Computed values

Within r2SCAN meta-GGA, an O vacancy with Mg in place of Hf beside it near the interface of monoclinic HfO2(001) on amorphous SiO2 (0.2 Å into the monoclinic HfO2 from interface 1) (remark: one site in one model; the defect moves or rebonds away from this site; a nearby site is lower; a lower state of another sort isn't counted; involves a charge at which the stack's own anions bond to each other; the same calculation in HSE06 missed its lab check) is found to have a transition level above valence band of monoclinic HfO2 (+2/0) of 1.19 eV.